When a free-standing ZrO₂ slab (parent phase: tetragonal P42/nmc, orientation: (001), cation layers: 5) (indexing cell: 3.6 × 3.6 × 5.2 Å, adsorbates: none) is calculated with HSE06 on r²SCAN+rVV10 geometries (remark: not checked against measurements; it may have no barrier to the lower form; only metastable), the surface formation energy (mean of both faces) is 1.3 J m-2, the energy above the bulk monoclinic (P21/c) polymorph is 504.2 meV per cation and the magnitude of the vacuum-level offset between the two faces is 0.01 eV. We ran r²SCAN+rVV10 on a substrate-free Hf₀.₅Zr₀.₅O₂ film 6 cation layers thick, cut parallel to the (100) plane of the non-polar Pbcn crystal (indexed with a = 4.9 Å, b = 5.7 Å, c = 5.2 Å, alternating Hf/Zr layers, coverage of 1 HF per 30 Å² surface cell on each side) (remark: not checked against measurements) and found that its surface formation energy (mean of both faces, relative to the crystal and free HF at 0 K) is 0.8 J m-2, its formation energy relative to monoclinic P21/c bulk and gas-phase HF at 0 K is 373.9 meV per cation and its relative energy of the parent bulk polymorph, referenced to bulk monoclinic P21/c is 131.9 meV per cation. When the (20-23) facet of Co (cobalt) in #194 (miscut from (10-11), no reconstruction, short first interlayer spacing on the terrace, second-lowest-energy step-edge termination (PBEsol), minimum coordination number 7 at Co) is calculated with r²SCAN+rVV10 on rescaled PBEsol geometries (remark: not checked against measurements; a single point with large forces left, so relaxing it would change the energy), the surface formation energy is 3.0 J m-2. In the lab, Co (Fm-3m) shows a mean surface energy of 1.95 J/m² (solid at melting point). When an isolated slab of 10 cation layers cleaved from bulk rutile TiO₂ (P42/mnm) along the (001) plane ((2×2) cell, peroxide-type oxygen coverage of 3 added O per 84 Å² on each side) is calculated with one-shot HSE06 on r²SCAN+rVV10 orbitals and geometries (remark: not checked against measurements), the surface formation energy (mean of both faces, relative to the crystal and free O2 at 0 K) is 1.6 J m-2, the chemisorption energy per O from O₂ as a peroxo species on the bare film (negative when favoured) is 0.491 eV and the ionisation potential shift relative to the clean slab (measured from the bulk valence band maximum, averaged over the two faces) is 1.10 eV. When a free-standing HfO₂ slab (parent phase: tetragonal P42/nmc, orientation: (001), cation layers: 8) (2 O removed from each face of the 25 Å² slab cell with 2 F added for each one, indexed using cell edges of 3.6, 3.6 and 5.2 Å) is calculated with r²SCAN+rVV10 (remark: not checked against measurements; it may have no barrier to the lower form; only metastable), the surface formation energy (mean of both faces, relative to the crystal and free HF and H2O at 0 K) is -0.8 J m-2, the ΔE vs. bulk m-phase (P21/c) and free HF and H₂O at 0 K is -35.6 meV per cation, the ΔE per O → 2 F exchange vs. the bare slab (HF in, H₂O out, negative if favorable) is -2.063 eV, the energy relative to the most stable structure found for this film is 92 meV per cation and the ionisation potential shift relative to the clean slab (measured from the bulk valence band maximum, averaged over the two faces) is 0.43 eV. When an unsupported (11-20) film of hexagonal (P-3m1) La₂O₃, 8 cation layers thick (planes indexed using lattice constants 3.9, 3.9, 6.1 Å, after adsorption of 4 H₂O on each face of the 41 Å² cell) is calculated with one-shot HSE06 on r²SCAN+rVV10 orbitals and geometries (remark: the same calculation in r2SCAN+rVV10 missed its lab check), the surface formation energy (mean of both faces, relative to the crystal and free H2O at 0 K) is -0.7 J m-2 and the ΔE_ads per H₂O vs. the bare slab (exothermic if negative) is -1.140 eV. When a free-standing wurtzite (P6_3mc) GaN(0001) slab with 6 cation layers (3 H⁺ on the negative surface balanced by as many OH⁻ on the positive surface, adsorbed in a 35 Å² (2×2) cell) is calculated with LDA on r²SCAN+rVV10 geometries (remark: not checked against measurements), the surface formation energy (mean of both faces, relative to the crystal and free H2O at 0 K) is 0.2 J m-2 and the formation energy from bulk wurtzite (P63mc) and free H₂O molecules at 0 K is 29.4 meV per cation. When a free-standing (100) film of 6 cation layers cut from body-centred tetragonal (P42/mnm) ZnO (indexed on a 5.5 × 5.5 × 3.3 Å cell, 2×1 cell, with 2 H2O taken up on each face per 36 Å² cell) is calculated with PBEsol on r²SCAN+rVV10 geometries (remark: the same calculation in r2SCAN+rVV10 missed its lab check), the surface formation energy (mean of both faces, relative to the crystal and free H2O at 0 K) is -0.2 J m-2 and the ΔE_ads per H₂O vs. the bare slab (exothermic if negative) is -0.979 eV.